First-principles data

- O vacancy defect near the interface of an amorphous Al2O3 film with a β-Ga2O3(-201) substrate, 5.0 Å into the amorphous Al2O3 from interface 1, at a site bonded to 3 Al, Fermi level at the VBM of β-Ga2O3, against O2 molecules: HISS (remark: one site in one model; a lower structure may be missing; not checked against measurements) formation energy of the +2 charge state -3.87 eV
- amorphous Ga-Zn-O with Ga:Zn = 1:1, O atom (bonded to 2 Ga and 1 Zn; 3.84 Å from the defect) at an O vacancy holding one H (charge +1; as H on metal; the missing O was bonded to 1 Ga and 3 Zn; nearest metals Zn at 2.0 Å, Zn at 2.0 Å, Ga at 2.1 Å, Zn at 2.1 Å and Ga at 3.2 Å): r²SCAN (remark: such values missed their lab check; a learned potential made the glass) ¹⁷O QCC (C_Q) 4.79 MHz, quadrupolar asymmetry 0.75
- aqueous cleavage of the Si-O bond of Si(SiH3)3-OH (a cluster model of silicon) by acid hydrolysis with H3O⁺, 1 M etchant, 3 more waters treated explicitly, associative channel: DLPNO-CCSD(T)/CBS//B3LYP-D4 plus ωB97M-V/SMD solvation (remark: this method missed its lab check; rough, as its top isn't a saddle; probably too high, as the hydronium must stay beside the bond) largest free energy barrier at 25 °C measured from the reactants or any preceding minimum 81.5 kJ/mol, base-10 logarithm of the per-bond Eyring rate in s⁻¹ at 25 °C and an etchant concentration of 1 mol L⁻¹ -1.5
- short-circuited MIM structure (insulator: wurtzite AlN(0001), electrodes: WSi2(110)), 8 cation planes thick, tetragonal WSi2 strained to fit the film, abrupt single-domain model, polarized from bottom to top, with one N vacancy in the outermost layer at the top interface, one per 75 Å², neutral cell: LDA on r2SCAN+rVV10 geometries (remark: not checked against measurements; an electrode reconstructed) vacancy creation energy referred to N2 at 0 K, with no correction 3.64 eV